Simulation summary

Compound; System; Theory; Remark; Result
clean α-Fe2O3(01-12) surface; reaction Fe* + SiF4(g) → [1 Si in Fe's place, with 1 F adsorbed]* + FeF3(g) at a top Fe atom (originally bonded to 5 O), 1.35 nm² cell; HSE06-D3(BJ)//r²SCAN+rVV10; "not checked against measurements; a state may be metastable"; calculated reaction energy of the conversion reaction 1.78 eV
gas-phase protolysis Cu(P(CH3)3)Cp + N2H4 → Cu(P(CH3)3)(NH2NH) + CpH; -; ωB97M-V//ωB97X-D3(BJ); -; "Eckart tunneling correction factor for the highest transition state at 100 °C 1; Eckart tunneling correction factor for the highest transition state at 200 °C 1; Eckart tunneling correction factor for the highest transition state at 300 °C 1; Eckart tunneling correction factor for the highest transition state at 400 °C 1"
OH-terminated amorphous InGaZnO4 (6.9 OH nm⁻²); "band of the bend of OH bonded to Al and In (the lower in wavenumber of 2 such; 2 modes per cell) at the reacting site after the step O-H* + AlMe3 → O-AlMe2* + CH4, 1.2 nm² cell"; rev-vdW-DF2; "not checked against measurements; one small patch, and a learned potential made the glass; the product may have lower forms; less sure, as it couples to atoms that were held"; absolute IR intensity A per cell (E-field perpendicular to the surface) 3.5 km/mol
adsorbate-free Mo(110); "band of the scissor of CH2 bonded to C and Ru (mixed with the C-C stretch of CH2 bonded to C and Ru; 2 modes per cell) at the reacting site after the step Ru(dmbd)(CO)3 → Ru(dmbd)(CO)2* + CO* (dmbd = 2,3-dimethylbutadiene), 1.1 nm² cell"; r²SCAN+rVV10; "such values missed their lab check in r2SCAN+rVV10; the product may have lower forms"; intensity-weighted mean harmonic frequency 1499 cm⁻¹
wurtzite AlN; substitutional chromium impurity at the aluminum site (CrAl), charge -1, 4 unpaired electrons, no free-carrier scattering, 1e20 defects/cm³, averaged over directions; PBEsol (partly with r²SCAN force constants) + T-matrix and Boltzmann transport; "the same calculation in r2SCAN missed its lab check on dopants that give free carriers; the defect's scattering is probably a little low; leaves out scattering by the defect's spin or reorientation; sensitive to a small gap between the defect's levels"; "lattice thermal conductivity at room temperature with a boundary scattering length of 20 nm 27.5 W m-1 K-1; lattice thermal conductivity at room temperature with a boundary scattering length of 100 nm 54.8 W m-1 K-1; lattice thermal conductivity at room temperature with a boundary scattering length of 1000 nm 81.3 W m-1 K-1"
reaction Cu(hfac)(cod)* → Cu(CF3C(O)CC(CF3)O)(cod)* + H* on Al-terminated θ-CuAl2(001) precovered with 21.9 Cu per nm²; 1.83 nm² cell, cod: 1,5-cyclooctadiene, hfac: hexafluoroacetylacetonate; r²SCAN+rVV10//rev-vdW-DF2; "the same calculation in rev-vdW-DF2 missed its lab check on clean surfaces' barriers; the surface itself rearranges; the layer rearranges into a lower form than its reference; an adsorbed state may be short-lived; it may split as it lands; the barrier may be far too high, as the path may not begin at the reactant's lowest pose; counts from the reactant's rearranged layer; the top may be too high, as its layer is in a higher form than the reactant's; the layer is metastable"; forward activation barrier from the adsorbed reactant 1.28 eV
H/Ge(111) at a coverage of one H on every top-layer Ge atom; etch step (*Ge)SiH2Cl + HCl(g) → *GeH + SiH2Cl2(g) (HCl breaking the last Si-Ge back bond), 1.25 nm² cell; HSE06-D3(BJ)//r²SCAN+rVV10; its k-points omit Γ, so the gap may be too wide; E_LUMO of the reacted slab (E_vac = 0, any gas product removed) -3.05 eV
the aqueous cleavage of the Si-C bond of SiF3-CH=CH2 (a cluster model of a low-k film, as made or after a plasma) by F⁻; 3 further explicit waters, etchant at 1 mol/L, associative path; PBE0-D3(BJ)/SMD//B3LYP-D4; this method missed its lab check; "G_rel of the reactant complex (RC) at 25 °C, with the infinitely separated reactants set to zero 33.3 kJ mol⁻¹; free energy of intermediate 1 (adduct) at 25 °C with respect to the separated reactants -7.2 kJ mol⁻¹; G_rel(TS2) at 25 °C (Si–O bond making, isolated reactants = 0) 18.4 kJ mol⁻¹; second-intermediate free energy referenced to the free reactants (adduct, 25 °C) 15.4 kJ mol⁻¹; free energy of transition state 3 relative to the isolated reactants, Si-C rupture and H transfer, 25 °C 98.9 kJ mol⁻¹; ΔG(separated reactants → product complex) at 25 °C -100.0 kJ mol⁻¹"
gaseous Zr(tBu)(OMe)3; name: (tert-butyl)trimethoxozirconium; G0W0@ωB97X-D3(BJ)//ωB97X-D3(BJ); not checked against measurements; binding energy of occupied level 19 counted down from the HOMO, degenerate levels counted once 36.6 eV
bare hexagonal La2O3(0001); "O atom (in CHO2; bonded to C, and to La of the surface; accepting an H bond from O) of reacted HCOOH (split into CHO2 (on La) and H (on O)), coverage 0.83 per nm²"; PBEsol ΔSCF on r²SCAN+rVV10 geometries; "its lab check passed, but had no case like this; the substrate's O line converged slowly; other products may be lower; a little less sure, as it converged slowly"; ΔE_B(O 1s) relative to the substrate line 3.03 eV
amorphous phase of In-Ga-Zn-O with 1:4:1 cation stoichiometry; "In atom (neighbours O at 2.05, 2.07, 2.12, 2.33 and 2.44 Å; nearest metal Zn at 3.07 Å), defect-free, quenched sample 7"; r²SCAN; "not checked against measurements; a learned potential made the glass"; initial-state In 1s core-level binding energy shift relative to the In average in the defect-free film 0.67 eV
α-cristobalite SiO2 (101) with silanol number α_OH = 4.9 nm⁻² (single silanols); "O atom (in HORu; bonded to H and Ru; accepting an H bond from O) of the adsorbed product of the step O-Ru(C5H5)* + H2O + H2O → O-Ru(OH)* + CpH + H2O (earlier: RuCp2 binds at O-H and loses Cp as CpH), coverage 0.61 per nm²"; HSE06 ΔSCF on r²SCAN+rVV10 geometries; "not checked against measurements; the product may have lower forms"; shift in O 1s core ionisation energy relative to oxygen attached to 2 H in H2O gas -2.95 eV
monoclinic HfO2(010) sandwiched between Mo(110) electrodes with 5.6 additional O atoms/nm²; "O atom (bonded to 2 Hf at 2.02 to 2.06 Å and 1 Mg at 2.06 Å; bonded to the added Mg; 4.5 Å into the monoclinic HfO2(010) from the electrode's outer plane) at Mg on Hf's site (3.2 Å into the monoclinic HfO2(010) from the electrode's outer plane) in a stack"; r²SCAN; one small model of the interface; "ground-state QTAIM charge of O -1.39 e; screening charge (electrons gained) on the core-hole atom in bands within roughly 1 eV of E_F 0.00"
breaking of the Hf-O bond in a cluster model of HfO2, Hf(OH)3-OHf(OH)3, on reaction with HF in the aqueous phase; 2 further explicit waters, etchant at 1 mol/L, a path on which the metal first binds the new group; ωB97M-V/SMD//B3LYP-D4; "this method missed its lab check; the change with temperature is unreliable; the metal has fewer neighbors than in many solids, so may react far more easily than its film; the metal may hold too few waters; ωB97M-V's barriers on metals are below measured ones; forms with a further bridge, which can be much lower, were left out"; "largest free energy barrier at 80 °C measured from the reactants or any preceding minimum 53.9 kJ mol⁻¹; log10 of the Eyring rate constant per bond (s⁻¹) at 80 °C and 1 M etchant 4.9"
gaseous Hf(SiH3)(NMe2)3⁻; doublet, anion of: tris(dimethylamido)(silyl)hafnium; ωB97X-D3(BJ); the ion is at best metastable; "q_Hirshfeld(Hf) 0.46 e; total charge of the silyl moiety in the Hirshfeld scheme -0.50 e; lowest net charge (Hirshfeld) on an individual dimethylamide ligand -0.34 e; most positive Hirshfeld partial charge on a single N(CH3)2 ligand -0.29 e; Hirshfeld spin population on the Hf atom 0.65; Hirshfeld spin population on the SiH₃ ligand 0.20"
α-Al2O3; vacancy–hafnium defect pair (VO–HfAl), charge -2, spin 1/2, about C1 symmetry; HSE; -; "N↑ − N↓ summed over all Al atoms 0.30 electrons; N↑ − N↓ summed over all Hf atoms 0.44 electrons; N↑ − N↓ summed over all O atoms 0.26 electrons"
atomic F on the Cu(110) surface; 1.8 F atoms/nm², most stable site; rev-vdW-DF2; has an imaginary mode, so a lower structure may lie near; "Δz of F from the topmost clean-surface atoms (positive outward) 1.58 Å; minimum F–Cu interatomic distance 1.96 Å; Bader charge of the fluorine atom -0.69 e"
monoclinic Ga2O3; lithium–hafnium defect pair (LiGa–HfGa), charge +1, spin 1, on the Ga site with 4 O at a mean 1.84 Å and the Ga site with 6 O at a mean 2.00 Å, about C1 symmetry, nucleus: Ga with 4 O at 1.82 to 1.89 Å, 3.55 Å from the atom with the most spin; DD-PBE0 on HSE06 geometries; the isotropic part lacks core polarization; "A_iso(⁶⁹Ga) -40.4 MHz; ⁶⁹Ga anisotropic hyperfine parameter b (A∥ = a + 2b) 0.69 MHz"
Sb in place of one Ti atom 0.2 Å below the TiN(100) surface; Sb relaxes off the site; rev-vdW-DF2; this method missed its lab check on pure metals; "formation energy of substitutional Sb at the Ti site relative to SbH3(g) − 3/2 H2(g) and Ti(s) 2.86 eV; segregation energy E_seg with respect to the same type of site at a depth of 4.2 Å (negative if this site is favoured) -3.88 eV"
β-Si3N4(0001) with 6.0 NH2/nm² and 6.0 NH/nm²; "band of the scissor of NH2 bonded to Hf (mixed with the scissor of NH2 bonded to Hf and Si; 3 modes per cell) at the reacting site before the step N-H* + N-Hf(NH2)3* → (N)2Hf(NH2)2* + NH3 (earlier: HfCl4 binds at N-H and loses Cl as HCl, then NH3 replaces the grafted group's Cl with NH2, releasing HCl (three times)), 1.5 nm² cell"; r²SCAN+rVV10; such values missed their lab check in r2SCAN+rVV10; "intensity-weighted mean harmonic frequency 1545 cm⁻¹; vibrational wavenumber in the harmonic approximation with hydrogen exchanged for deuterium 1141 cm⁻¹"
rocksalt MgO; substitutional nickel impurity at the magnesium site (NiMg), neutral, 2 unpaired electrons; PBEsol (partly with r²SCAN force constants) + T-matrix; "not checked against measurements; leaves out scattering by the defect's spin or reorientation"; ν_res, lowest resonant scattering frequency of phonons, sharp or broad, from phase shifts 6.3 THz
loss of one H atom from adsorbed CH3CH(CH3)CH3 to the Al/Ru-terminated RuAl(110) surface, leaving CH3C(CH3)CH3* and H*; -; rev-vdW-DF2; this method missed its lab check; "forward activation barrier from the adsorbed reactant 0.87 eV; transition-state energy relative to the gas-phase reactant 0.29 eV"
the reaction CHCCH(O)CHCCH* → CHCCHCH(O)CC* + H* on Rh(100); -; optB88-vdW//rev-vdW-DF2; the same calculation in rev-vdW-DF2 missed its lab check; forward activation barrier from the adsorbed reactant 0.98 eV
a-Ga-Zn-O (cation ratio Ga:Zn = 5:1); "O atom (bonded to 3 Ga; 3.62 Å from the defect) at interstitial H (charge +1; as a hydroxyl; nearest metals Ga at 2.3 Å, Zn at 2.4 Å, Zn at 2.8 Å, Ga at 3.0 Å and Ga at 3.3 Å)"; LAK on r²SCAN geometries; "such values missed their lab check; a learned potential made the glass"; ¹⁷O quadrupolar coupling constant C_Q 6.20 MHz